Simulation summary

We ran PET-OMat-S (machine-learned potential) on the (100) face of ordered KCl0.6Br0.4 (Immm) (9.0 Å film) and found that its surface energy is 0.2 J/m².
We ran PBEsol on the (110) face of zinc-blende aluminum phosphide (15.6 Å film) (remark: doubtful: it includes the strain energy of another functional's geometry) and found that its surface energy is 1.0 J/m².
In the lab, Al (fcc, Fm-3m) shows a mean surface energy of 1.1 J/m². When the (10-10) face of hcp aluminum (12.4 Å film) is calculated with PBE, the surface energy is 0.8 J/m².
We ran PBEsol on the (010) face of Mn1 P2 V1 (Pmn21) (10.6 Å film) (remark: doubtful) and found that its surface energy is 2.7 J/m².
When the (0001) face of corundum-type gallium(III) oxide (9.0 Å film) is calculated with PBE+D3 (remark: doubtful: it includes the strain energy of another functional's geometry), the surface energy is 1.3 J/m².
We ran PBE on the (11-20) face of ordered Ga0.5Al0.5P (P3m1) (9.7 Å film) and found that its surface energy is 0.7 J/m².
When the (10-10) face of Pb2 Se1 Sn1 Te2 (P-3m1) (15.7 Å film) is calculated with PET-OMat-S (machine-learned potential), the surface energy is 0.3 J/m².
When the (100) face of orthorhombic platinum silicide (8.4 Å film) is calculated with PET-OMat-S (machine-learned potential), the surface energy is 1.3 J/m².
When the (100) face of FeB-type hafnium monosilicide (Pnma) (10.4 Å film) is calculated with rVV10 (remark: doubtful: it includes the strain energy of another functional's geometry), the surface energy is 2.6 J/m².
We ran PW91 on the (0001) face of Ir2 Ru1 (P-3m1) (20.1 Å film) (remark: doubtful: it includes the strain energy of another functional's geometry) and found that its surface energy is 2.0 J/m².
When the (010) face of Pb3 S2 Se1 (Immm) (9.0 Å film) is calculated with PBEsol, the surface energy is 0.3 J/m².
When the (11-20) face of ordered Mg0.5Zn0.5O (R-3m) (6.0 Å film) is calculated with PBE (remark: doubtful: it includes the strain energy of another functional's geometry), the surface energy is 1.7 J/m².
We ran r2SCAN on the (11-20) face of C1 Mo1 N1 Ta1 (P-6m2) (4.4 Å film) and found that its surface energy is 2.9 J/m².
We ran PET-OMat-S (machine-learned potential) on the (11-20) face of ordered Zr0.5Ti0.5N (P-6m2) (9.1 Å film) and found that its surface energy is 2.1 J/m².
When the (100) face of strontium diazenide (SrN2) (I4/mmm) (13.5 Å film) is calculated with PBE, the surface energy is 0.6 J/m².
We ran PBE on the (11-20) surface of Pb3SSeTe (P3m1) (4.3 Å film) (remark: doubtful: it includes the strain energy of another functional's geometry) and found that its surface energy is 0.2 J/m².
We ran PBEsol on the (100) face of Ta2 Zr1 (I4/mmm) (6.7 Å film) and found that its surface energy is 2.3 J/m².
We ran PBEsol on the (10-10) face of Fe1 H8 Mg2 Sr1 (P-3m1) (3.9 Å film) (remark: doubtful) and found that its surface energy is 0.7 J/m².
When the (010) face of Ba2 Bi1 In1 (Amm2) (8.0 Å film) is calculated with PW91 (remark: doubtful: it includes the strain energy of another functional's geometry), the surface energy is 0.6 J/m².
We ran PET-OMAD-S (machine-learned potential) on the (100) face of Cd3 S1 Se1 Te1 (Imm2) (8.9 Å film) and found that its surface energy is 0.3 J/m².
When the (100) face of ordered In0.5Al0.5N (Pmn21) (8.2 Å film) is calculated with PET-MAD-S 1.6 (machine-learned potential), the surface energy is 1.7 J/m².
When the (010) face of Ta1 W1 (Cmme) (6.9 Å film) is calculated with LDA (remark: doubtful: it includes the strain energy of another functional's geometry), the surface energy is 3.2 J/m².
We ran PBEsol on the (110) face of chalcopyrite silver aluminium selenide (I-42d) (4.3 Å film) (remark: doubtful: it includes the strain energy of another functional's geometry) and found that its surface energy is 0.4 J/m².
When the (010) face of ordered Ga0.75Al0.25As (Cm) (6.1 Å film) is calculated with PBE, the surface energy is 0.6 J/m².
We ran PBEsol on the (100) face of gamma′-Cu3Al (8.3 Å film) and found that its surface energy is 1.5 J/m².
In the lab, Pd (fcc, Fm-3m) shows a mean surface energy of 2.1 J/m². When the (111) face of palladium (Pd) (4.5 Å film) is calculated with PW91 (remark: doubtful: it includes the strain energy of another functional's geometry), the surface energy is 1.3 J/m².
When the (10-11) face of t-tellurium (8.4 Å film) is calculated with revPBE (remark: doubtful: it includes the strain energy of another functional's geometry), the surface energy is 0.4 J/m².
When the (110) face of cubic aluminum nitride (F-43m) (10.8 Å film) is calculated with PBEsol, the surface energy is 2.4 J/m².
When the (010) surface of HfMoAs4 (Cm) (5.0 Å film) is calculated with PET-MAD-S 1.6 (machine-learned potential), the surface energy is 1.6 J/m².
We ran PBEsol on the (001) face of MnP-type molybdenum monoarsenide (6.4 Å film) and found that its surface energy is 2.1 J/m².
When the (001) face of C3 Ta2 V1 (Immm) (9.3 Å film) is calculated with r2SCAN (remark: doubtful: it includes the strain energy of another functional's geometry), the surface energy is 3.6 J/m².
When the (11-20) face of nickel trialuminide (NiAl3) (R-3m) (4.3 Å film) is calculated with PBE, the surface energy is 1.3 J/m².